First-principles data

Si(100)-(2×1), with one H on each dimer atom, O atom (in C5H12CuNO; bonded to C and Cu) of the adsorbed product of the step Si-H* + Cu(dmap)2 → Si-Cu(dmap)* + Hdmap (dmap = 1-dimethylamino-2-propoxo), coverage 0.85 per nm²; r2SCAN+rVV10 (remark: the product may have lower forms); d_O-C: 1.39 Å; d_O-Cu: 1.87 Å; z − z(top heavy atom of the adsorbate-free surface): 1.6 Å